Simulation summary

## orthorhombic BaCuO7V2 (Pnma, #62)
r²SCAN+U results
shear modulus μ: 34 GPa
E: 91 GPa